Simulation summary

vdW-DF-C09 predicts that CsNaHgTe2 (I-4m2) has a calculated lowest direct bandgap of 0.537 eV.
r²SCAN gives InGa3Al3P7 (R3m) a calculated lowest direct bandgap of 1.619 eV.
GGA-PBEsol gives InAl2P3 (Imm2) a calculated lowest direct bandgap of 1.548 eV.
LC-ωPBE predicts that BaSr2CdTe4 (Cmmm) has a calculated lowest direct bandgap of 6.238 eV.